Calculated properties

| crystal | symmetry | case | method | result |
|---|---|---|---|---|
| WMo3S4Se4 | Cm | neutral V_S (site 3 of 4), 24-atom cell | AM05 | calculated maximum bandgap in the neighbourhood of the Fermi energy 0.257 eV; calculated energy gap between occupied and unoccupied states 0.257 eV |
| TiCoSi | P-62m | Ge_Si (next to 6 Co and 3 Ti), 11.1% Ge | DFT (PBE) | DOS near E_F (about ±0.4 eV) 0.732 states/eV per atom |